DFT results

When one N atom on free-standing monolayer h-BN with a 21.8° tilt boundary of pentagons and heptagons, with B-B bonds (the relaxed defect's two sides differ, and one is called the upper) is calculated with r²SCAN+rVV10 (remark: bonds of the sheet break open; only between two bound sites, not for getting free; leaving the opening costs more; changing places with one of the sheet's atoms may be far easier), the zero-point correction to the barrier to pass through the sheet from where it lands (from above) is 0.01 eV. When one O atom on free-standing graphene with a divacancy whose 4 rim atoms each carry one H is calculated with r²SCAN+rVV10 (remark: a trap on the path costs more to leave; only between two bound sites, not for getting free), the zero-point correction to the barrier to pass through the sheet from where it lands is -0.03 eV.